hexagonal Al₂MnSi in P6₃/mmc by WC -> DOS within ~0.2 eV of EF 0.443 states/eV per atom
orthorhombic trifluorosilane in Cmc2₁ by HSE06+D3 -> calculated energy gap 10.1 eV
hexagonal Se₂TaTe₂W in P6̄m2 by HSE06 (remark: doubtful: a missing or small moment may come from starting with too little spin, or none) -> calculated energy gap 0.0 eV
tetragonal I₄InK₃ in I4/mmm, +3% uniaxial deformation along [100] by SevenNet-0 (machine-learned potential) -> strain energy per atom 2.799 meV/atom, uniaxial normal stress (compression negative) 0.610 GPa
trigonal Ir₂Si₃ in P3̄m1, in the Co₂Si₃ lattice by PBEsol -> ρλ along the c-axis 18.97 10⁻¹⁶ Ω m²
orthorhombic oxygen in Cmcm, at a pressure of 1.5 GPa by HSE06+D3 -> calculated energy gap 2.1 eV
tetragonal PbSeSn₄Te₄ in I4mm, +3% (100) biaxial strain by HSE06 -> calculated lowest direct bandgap 0.540 eV
orthorhombic Cd₂STe₂Zn in Imm2 by HSE06 -> calculated energy gap 1.4 eV